First-principles data

With transition-state theory on r²SCAN+rVV10 with PBEsol's prefactor, we obtain for one Sn adatom at the A step of Ru(0001), the step with a square microfacet (remark: this method missed its lab check on barriers; the slab's magnetism may be an artefact) a per-path rate constant for hopping along the foot of the step at 25 °C of 3700 s⁻¹, a per-path rate constant for hopping along the foot of the step at 100 °C of 220000 s⁻¹, a per-path rate constant for hopping along the foot of the step at 250 °C of 2.4e+07 s⁻¹ and a per-path rate constant for hopping along the foot of the step at 400 °C of 3.3e+08 s⁻¹. With transition-state theory on RPBE, we obtain for a single Hf adatom at an A step (with a square microfacet) of Ni(111) (remark: the same calculation in r2SCAN+rVV10 missed its lab check on barriers) a per-path rate constant for hopping along the foot of the step at 25 °C of 1.1e+08 s⁻¹, a per-path rate constant for hopping along the foot of the step at 100 °C of 7.7e+08 s⁻¹, a per-path rate constant for hopping along the foot of the step at 250 °C of 7.2e+09 s⁻¹ and a per-path rate constant for hopping along the foot of the step at 400 °C of 2.5e+10 s⁻¹. Calculations on a single Cu adatom at an A step (with a square microfacet) of Re(0001) with transition-state theory on RPBE with r²SCAN+rVV10's prefactor (remark: the same calculation in r2SCAN+rVV10 missed its lab check on barriers) yield a per-path rate constant for hopping along the foot of the step at 25 °C of 5200 s⁻¹, a per-path rate constant for hopping along the foot of the step at 100 °C of 350000 s⁻¹, a per-path rate constant for hopping along the foot of the step at 250 °C of 4.2e+07 s⁻¹ and a per-path rate constant for hopping along the foot of the step at 400 °C of 6e+08 s⁻¹. Calculations on one Au adatom at the A step of Mg(0001), the step with a square microfacet with transition-state theory on r²SCAN+rVV10 (remark: this method missed its lab check on barriers; the adatom is metastable, as it's lower once it enters or rearranges the surface) yield a per-path rate constant for hopping along the foot of the step at 25 °C of 330 s⁻¹, a per-path rate constant for hopping along the foot of the step at 100 °C of 31000 s⁻¹, a per-path rate constant for hopping along the foot of the step at 250 °C of 5.6e+06 s⁻¹ and a per-path rate constant for hopping along the foot of the step at 400 °C of 9.9e+07 s⁻¹. With transition-state theory on r²SCAN+rVV10 with PBEsol's prefactor, we obtain for a single Hf adatom at a B step (with a triangular microfacet) of Ti(0001) (remark: this method missed its lab check on barriers; the adatom is metastable, as it's lower once it enters or rearranges the surface) a per-path rate constant for hopping along the foot of the step at 25 °C of 48000 s⁻¹, a per-path rate constant for hopping along the foot of the step at 100 °C of 1.6e+06 s⁻¹, a per-path rate constant for hopping along the foot of the step at 250 °C of 8.2e+07 s⁻¹ and a per-path rate constant for hopping along the foot of the step at 400 °C of 7.4e+08 s⁻¹. Calculations on a single Al adatom at a close-packed step of Ta(110) with transition-state theory on RPBE with PBEsol's prefactor (remark: the same calculation in r2SCAN+rVV10 missed its lab check on barriers) yield a per-path rate constant for hopping along the foot of the step at 25 °C of 4.4e+06 s⁻¹, a per-path rate constant for hopping along the foot of the step at 100 °C of 7.1e+07 s⁻¹, a per-path rate constant for hopping along the foot of the step at 250 °C of 1.7e+09 s⁻¹ and a per-path rate constant for hopping along the foot of the step at 400 °C of 9.6e+09 s⁻¹. Calculations on a single Au adatom at a close-packed step of Pt(100) with transition-state theory on PBEsol with r²SCAN+rVV10's prefactor (remark: the same calculation in r2SCAN+rVV10 missed its lab check on barriers) yield a per-path rate constant for hopping along the foot of the step at 25 °C of 47000 s⁻¹, a per-path rate constant for hopping along the foot of the step at 100 °C of 1.7e+06 s⁻¹, a per-path rate constant for hopping along the foot of the step at 250 °C of 1e+08 s⁻¹ and a per-path rate constant for hopping along the foot of the step at 400 °C of 9.7e+08 s⁻¹. Calculations on an adsorbed Ta monomer at a type-B step (triangular microfacet) on Os(0001) with transition-state theory on PBEsol with r²SCAN+rVV10's prefactor (remark: the same calculation in r2SCAN+rVV10 missed its lab check on barriers) yield a per-path rate constant for hopping along the foot of the step at 25 °C of 0.0012 s⁻¹, a per-path rate constant for hopping along the foot of the step at 100 °C of 1.4 s⁻¹, a per-path rate constant for hopping along the foot of the step at 250 °C of 4100 s⁻¹ and a per-path rate constant for hopping along the foot of the step at 400 °C of 350000 s⁻¹.